Calculated properties

Task: estimate the ωB97M-V//r²SCAN+rVV10 result for the ligand transfer F* + SiHCl(CH3)2 → Cl* + SiHF(CH3)2, which hands Cl to a top Zr atom (originally bonded to 6 F) on β-ZrF4(100) (1.54 nm² cell) (remark: not checked against measurements).
Answer: E(most strongly bound state found) − E(separated reactants) -1.28 eV and reaction energy from the most strongly bound state found to the separated products 1.17 eV